[r2SCAN+rVV10] a single Zn adatom on Au(100) (remark: this method missed its lab check on metal adatoms): energy of adsorption from the free atom (negative for stable adsorption) = -2.066 eV